compound  space group  method  result
GaSc6P2Se3  C2/m  DFT-r2SCAN  per-atom electron population of the occupied Sc(3d) states 1.8; occupied Sc 3d band center relative to the Fermi level -2.91 eV; per-atom electron population of the occupied Ga(4s) states 1.3; occupied Ga 4s band center relative to the Fermi level -6.26 eV; per-atom electron population of the occupied Ga(4p) states 2.6; occupied Ga 4p band center relative to the Fermi level -1.46 eV
Ni2Mn3O8  Pmn21  r²SCAN+U  per-atom electron population of the occupied Ni(3d) states 8.1; normalized first moment of the occupied Ni 3d projected density of states about the VBM -2.71 eV; per-atom electron population of the occupied Mn(3d) states 4.8; normalized first moment of the occupied Mn 3d projected density of states about the VBM -3.98 eV; per-atom electron population of the occupied O(2p) states 5.0; normalized first moment of the occupied O 2p projected density of states about the VBM -3.21 eV
Ba2AuIn12  P4/nbm  DFT-r2SCAN  per-atom electron population of the occupied Ba(5p) states 5.9; occupied Ba 5p band center relative to the Fermi level -14.01 eV; per-atom electron population of the occupied Au(5d) states 9.5; occupied Au 5d band center relative to the Fermi level -5.21 eV; per-atom electron population of the occupied In(5s) states 1.2; occupied In 5s band center relative to the Fermi level -5.43 eV
ZrYSe3  C2  r²SCAN+rVV10  per-atom electron population of the occupied Y(4d) states 2.0; per-atom electron population of the occupied Zr(4d) states 2.8; per-atom electron population of the occupied Se(4p) states 4.6; occupied Se 4p band center relative to the Fermi level -3.94 eV
GaAg3Ca4  Pmm2  DFT-r2SCAN  per-atom electron population of the occupied Ag(4d) states 9.9; occupied Ag 4d band center relative to the Fermi level -5.12 eV; per-atom electron population of the occupied Ga(4s) states 1.7; occupied Ga 4s band center relative to the Fermi level -5.90 eV; per-atom electron population of the occupied Ga(4p) states 3.2; occupied Ga 4p band center relative to the Fermi level -1.43 eV
AmLa3Li2Sb2O12  P1  DFT-r2SCAN  per-atom electron population of the occupied La(5d) states 1.1; normalized first moment of the occupied La 5d projected density of states about the VBM -3.83 eV; per-atom electron population of the occupied La(4f) states 0.2; normalized first moment of the occupied La 4f projected density of states about the VBM -2.98 eV; per-atom electron population of the occupied Am(6d) states 1.1; normalized first moment of the occupied Am 6d projected density of states about the VBM -3.93 eV
half-Heusler NiMnSb  F-43m  DFT-r2SCAN  per-atom electron population of the occupied Mn(3d) states 5.6; occupied Mn 3d band center relative to the Fermi level -3.02 eV; per-atom electron population of the occupied Ni(3d) states 9.0; occupied Ni 3d band center relative to the Fermi level -2.18 eV; per-atom electron population of the occupied Sb(5s) states 1.7; occupied Sb 5s band center relative to the Fermi level -10.16 eV
TiMnBa2S6  R-3m  DFT-r2SCAN  per-atom electron population of the occupied Ba(5p) states 6.0; normalized first moment of the occupied Ba 5p projected density of states about the VBM -12.73 eV; per-atom electron population of the occupied Mn(3d) states 5.3; normalized first moment of the occupied Mn 3d projected density of states about the VBM -3.75 eV; per-atom electron population of the occupied Ti(3d) states 2.7; per-atom electron population of the occupied S(3p) states 4.9